First-principles data

prereaction complex for MoOF4(g) + Si(NH2)(OSiH3)3(g) → MoO(NH2)F3(g) + SiF(OSiH3)3(g), singlet; second reactant: a molecular model of an amino group on oxide; surface modeled: silicon oxynitride | r²SCAN-D4//ωB97X-D3(BJ) (remark: not checked against measurements) | H − H(separated reactants) at 298 K -86.3 kJ/mol
intermediate complex in the ligand exchange CoCl2 + BH3 → CoHCl + BH2Cl in the gas phase, quartet, with both the old and the new bonds | r²SCAN-D4//ωB97X-D3(BJ) (remark: not checked against measurements) | H − H(separated reactants) at 298 K -127.0 kJ/mol
reactant complex of the gas-phase ligand exchange MoO2F2 + SiH3N(CH3)2 → MoO2(N(CH3)2)F + SiH3F, total electron spin 0 | ωB97M-V//ωB97X-D3(BJ) (remark: not checked against measurements) | H − H(separated reactants) at 298 K -85.1 kJ/mol
an intermediate of the gas-phase ligand exchange NbF5 + Al(N(CH3)2)3 → Nb(N(CH3)2)F4 + Al(N(CH3)2)2F, singlet, with both the old and the new bonds | ωB97M-V//ωB97X-D3(BJ) (remark: not checked against measurements) | H − H(separated reactants) at 298 K -179.6 kJ/mol
reactant complex of the gas-phase addition MoO2(acac)2 + HCl → MoO(acac)2(OH)Cl, singlet; acac: acetylacetonate | PW6B95-D3(BJ)//ωB97X-D3(BJ) (remark: not checked against measurements) | H − H(separated reactants) at 298 K -30.0 kJ/mol
an intermediate of the gas-phase ligand exchange ZrF4 + AlH(CH3)2 → ZrHF3 + Al(CH3)2F, singlet, with both the old and the new bonds | ωB97M-V//ωB97X-D3(BJ) (remark: not checked against measurements) | H − H(separated reactants) at 298 K -115.2 kJ/mol
reactant complex of the gas-phase reaction Mo(cyclo[CH2CHCHCHCHCHCH])(CO)2 + Si(OH)(NH2)3 → MoH(cyclo[CH2CHCHCHCHCHCH])(OSi(NH2)3)(CO)2, singlet; second reactant: a molecular model of a silanol on nitride; surface modeled: silicon nitride | r²SCAN-D4//ωB97X-D3(BJ) (remark: not checked against measurements) | H − H(separated reactants) at 298 K -121.3 kJ/mol
post-reaction complex of the gas-phase protolysis WOF4 + HI → WOF3I + HF, total electron spin 0 | r²SCAN-D4//ωB97X-D3(BJ) (remark: not checked against measurements) | H − H(separated reactants) at 298 K 6.9 kJ/mol
prereaction complex for HfI4(g) + Si(OSiH3)3(g) → HfI3(g) + SiI(OSiH3)3(g), doublet; second reactant: a molecular model of an E′ centre, which is a threefold Si with an unpaired electron; surface modeled: silica | ωB97M-V//ωB97X-D3(BJ) (remark: not checked against measurements; strong spin-orbit coupling is left out) | H − H(separated reactants) at 298 K -72.7 kJ/mol
the reactant complex of the gas-phase ligand exchange MoOF4 + AlH(CH3)2 → MoH(O)F3 + Al(CH3)2F, singlet | r²SCAN-D4//ωB97X-D3(BJ) (ωB97X-V for some structures) (remark: not checked against measurements) | H − H(separated reactants) at 298 K -67.5 kJ/mol
an intermediate of the gas-phase protolysis TiBr4 + N2H4 → Ti(NH2NH)Br3 + HBr, singlet, whose only reacting bonds are the old H-N and the new Ti-N | PBE0-D3(BJ)//ωB97X-D3(BJ) (remark: not checked against measurements) | H − H(separated reactants) at 298 K -15.8 kJ/mol
intermediate complex in the ligand exchange SiCl4 + AlH(CH3)2 → SiHCl3 + Al(CH3)2Cl in the gas phase, singlet, both breaking and forming bonds present | PBE0-D3(BJ)//ωB97X-D3(BJ) (remark: not checked against measurements) | H − H(separated reactants) at 298 K -19.2 kJ/mol
the product complex of the gas-phase protolysis Rh(C2H4)2(acac) + HCl → Rh(C2H4)2Cl + Hacac, singlet; Hacac: acetylacetone (enol), acac: acetylacetonate | PW6B95-D3(BJ)//ωB97X-D3(BJ) (remark: not checked against measurements) | H − H(separated reactants) at 298 K -40.7 kJ/mol
Nb(C2H5)Cl4···Zn(C2H5)Cl product complex formed by gas-phase ligand exchange between NbCl5 and Zn(C2H5)2, total electron spin 0 | PBE0-D3(BJ)//ωB97X-D3(BJ) (remark: not checked against measurements) | H − H(separated reactants) at 298 K -111.2 kJ/mol
the product complex of the gas-phase ligand exchange WO2Cl2 + Zn(C2H5)2 → WO2(C2H5)Cl + Zn(C2H5)Cl, singlet | ωB97M-V//ωB97X-D3(BJ) (remark: not checked against measurements) | H − H(separated reactants) at 298 K -114.6 kJ/mol
WHCl4···SiCl(CH3)3 product complex formed by gas-phase ligand exchange between WCl5 and SiH(CH3)3, doublet state | r²SCAN-D4//ωB97X-D3(BJ) (remark: not checked against measurements; strong spin-orbit coupling is left out) | H − H(separated reactants) at 298 K -49.5 kJ/mol
post-reaction complex of the gas-phase protolysis TaF5 + HI → TaF4I + HF, total electron spin 0 | ωB97M-V//ωB97X-D3(BJ) (remark: not checked against measurements) | H − H(separated reactants) at 298 K 17.0 kJ/mol
reactant complex of the gas-phase reaction Ru(chd)(CO)2 + C6H5OH → RuH(OC6H5)(chd)(CO)2, singlet; second reactant: a molecular model of a phenolic hydroxyl; surface modeled: an oxidised carbon mask, or a resist; chd: 1,3-cyclohexadiene | PW6B95-D3(BJ)//ωB97X-D3(BJ) (remark: not checked against measurements) | H − H(separated reactants) at 298 K -66.0 kJ/mol
product complex of the gas-phase reaction Si(CH3)2(N(CH3)2)2 + Si(OH)(NH2)3 → Si(CH3)2(N(CH3)2)(OSi(NH2)3) + HN(CH3)2, singlet; second reactant: a molecular model of a silanol on nitride; surface modeled: silicon nitride | PW6B95-D3(BJ)//ωB97X-D3(BJ) (remark: not checked against measurements) | H − H(separated reactants) at 298 K -95.8 kJ/mol
the reactant complex of the gas-phase ligand exchange ScBr3 + Al(CH3)2Cl → ScBr2Cl + Al(CH3)2Br, singlet | PBE0-D3(BJ)//ωB97X-D3(BJ) (remark: not checked against measurements) | H − H(separated reactants) at 298 K -132.6 kJ/mol
CuCl···HI precursor complex on the gas-phase oxidative-addition pathway to CuHClI, total electron spin 0 | PW6B95-D3(BJ)//ωB97X-D3(BJ) (remark: not checked against measurements) | H − H(separated reactants) at 298 K -91.9 kJ/mol
WOClF3···AlCl2F product complex formed by gas-phase ligand exchange between WOF4 and AlCl3, total electron spin 0 | r²SCAN-D4//ωB97X-D3(BJ) (ωB97X-V for some structures) (remark: not checked against measurements) | H − H(separated reactants) at 298 K -128.1 kJ/mol
the reactant complex of the gas-phase reaction Hf(CH3CH2NCH3)4 + SiH3OH → Hf(CH3CH2NCH3)3(OSiH3) + CH3CH2NHCH3, singlet; second reactant: a molecular model of a lone silanol, in its smallest model; surface modeled: silica | r²SCAN-D4//ωB97X-D3(BJ) (remark: not checked against measurements) | H − H(separated reactants) at 298 K -61.7 kJ/mol
Ru(C6H6)···CH3CH2I precursor complex on the gas-phase oxidative-addition pathway to Ru(C2H5)(C6H6)I, triplet state | PW6B95-D3(BJ)//ωB97X-D3(BJ) (ωB97X-V for some structures) (remark: not checked against measurements) | H − H(separated reactants) at 298 K -89.3 kJ/mol
intermediate complex in the ligand exchange NiCl2 + BH3 → NiHCl + BH2Cl in the gas phase, 2S + 1 = 3, old and new bonds coexisting | PBE0-D3(BJ)//ωB97X-D3(BJ) (remark: not checked against measurements) | H − H(separated reactants) at 298 K -136.2 kJ/mol
the product complex of the gas-phase ligand exchange AlF3 + AlH(CH3)2 → AlHF2 + Al(CH3)2F, singlet | ωB97M-V//ωB97X-D3(BJ) (remark: not checked against measurements) | H − H(separated reactants) at 298 K -221.5 kJ/mol
reactant complex of the gas-phase abstraction Ru(C2H5)Cp(CO)2 + H → Ru(CH3CH)Cp(CO)2 + H2, doublet state | PW6B95-D3(BJ)//ωB97X-D3(BJ) (remark: not checked against measurements) | H − H(separated reactants) at 298 K -1.0 kJ/mol
the product complex of the gas-phase ligand exchange ReF6 + Al(CH3)3 → Re(CH3)F5 + Al(CH3)2F, doublet | PBE0-D3(BJ)//ωB97X-D3(BJ) (remark: not checked against measurements; strong spin-orbit coupling is left out) | H − H(separated reactants) at 298 K -191.7 kJ/mol
initial complex formed between WO2Cl2 and HCOOH in the gas phase before protolytic cleavage to WO2(HCOO)Cl and HCl, total electron spin 0 | r²SCAN-D4//ωB97X-D3(BJ) (remark: not checked against measurements) | H − H(separated reactants) at 298 K -64.7 kJ/mol
the reactant complex of the gas-phase reaction Mo(MeCp)(CO)(NO) + B(OH)(OSiH3)2 → MoH(OB(OSiH3)2)(MeCp)(CO)(NO), singlet; second reactant: a molecular model of boron's hydroxyl; surface modeled: silica | PW6B95-D3(BJ)//ωB97X-D3(BJ) (remark: not checked against measurements) | H − H(separated reactants) at 298 K -150.5 kJ/mol
reactant complex of the gas-phase oxidative addition RhCp(CO) + H2O → RhHCp(OH)(CO), total electron spin 0 | ωB97M-V//ωB97X-D3(BJ) (remark: not checked against measurements) | H − H(separated reactants) at 298 K -74.1 kJ/mol
the reactant complex of the gas-phase protolysis WH2Cp2 + HI → WH2CpI + CpH, singlet | PW6B95-D3(BJ)//ωB97X-D3(BJ) (remark: not checked against measurements) | H − H(separated reactants) at 298 K -32.5 kJ/mol